Computed values

1. strontium copper oxide SrCu₂O₂ [I4₁/amd, tetragonal]: harmonic phonons in HSE06 (as a correction to r²SCAN's) mean phonon frequency by HSE06 248 cm⁻¹, zero-point energy by HSE06 46.1 meV per atom, lowest frequency by HSE06 among the waves that double the primitive cell (negative if imaginary) 54.9 cm⁻¹, top of the phonon spectrum by HSE06 645 cm⁻¹
2. K2NiF4-type CaNdAlO₄ (110) [I4mm, tetragonal]: r²SCAN+U surface energy 1.47 J/m²
3. ordered SiTe₀.₈₇₅S₀.₁₂₅ [R3m, rhombohedral]: r²SCAN+rVV10 formation energy 0.22 eV per atom
4. radium rhodium phosphide RaRhP [P2₁3, cubic]: r²SCAN volume 24.0 Å³ per atom
5. thallium copper thorium selenide TlCuThSe₃ [Cmcm, orthorhombic]: r²SCAN shear modulus 12 GPa, Young's modulus 32 GPa
6. BaSiN₂ [Cmce, orthorhombic], temperature: 300, mass of: Ba, mass: 28.0: Boltzmann equation in r²SCAN, with Ba's mass set to 28 share of the lattice thermal conductivity that is tunnelling between modes at 300 K by the Boltzmann equation in r2SCAN, with one element's mass changed 3.96 %, share of the heat-carrying phonons' scattering that is by four-phonon collisions at 300 K by the Boltzmann equation in r2SCAN, with one element's mass changed 6.3 %, free path beyond which half of the heat is carried at 300 K by the Boltzmann equation in r2SCAN, with one element's mass changed 25.4 nm, lattice thermal conductivity along a at 300 K by the Boltzmann equation in r2SCAN, with one element's mass changed 13.28 W/(m K), lattice thermal conductivity along b at 300 K by the Boltzmann equation in r2SCAN, with one element's mass changed 5.74 W/(m K), lattice thermal conductivity along c at 300 K by the Boltzmann equation in r2SCAN, with one element's mass changed 11.53 W/(m K)
7. calcium cobalt technetium oxide CaCo₂Tc₂O₈ [Imm2, orthorhombic]: r²SCAN+U density 4.91 g/cm³, energy above competing phases 161 meV/atom
8. Li₂EuSiSe₄ [I-42m, tetragonal]: r²SCAN formation energy -1.37 eV per atom
9. Al₄GeO₈ [C2/m, monoclinic]: HSE06 theoretical band gap 5.93 eV
10. intermetallic Y₃Pd₂Zn₉ [Immm, orthorhombic]: r²SCAN formation energy -0.51 eV per atom
11. YCu4Si2 [Cmmm]: r²SCAN volume 14.4 Å³ per atom
12. tantalum carbide Ta₄C₃ [R3m, rhombohedral]: r²SCAN volume 12.3 Å³ per atom